Computed values

A Ga atom (bonded to 4 O; 2.72 Å from the defect) at interstitial H (charge -1; as a hydroxyl; nearest metals Ga at 2.7 Å, Zn at 2.7 Å, In at 2.8 Å, In at 3.0 Å and In at 3.2 Å) in amorphous 10:1:1 indium-gallium-zinc oxide was studied in r²SCAN (remark: not checked against measurements; a learned potential made the glass; it may ionize in a larger cell; metals trap two of the electrons, and in HSE06 such forms are almost never as stable as charge +1; includes a lasting rearrangement of the glass; without the cell's charged background, about 0.2 eV higher per unit of positive charge; with the core hole its sign may differ), where its initial-state Ga 1s binding-energy shift (relative to its element's mean in the defect-free film) equals -0.38 eV and its initial-state Ga 1s binding-energy shift (relative to the same atom without the defect) equals -0.26 eV.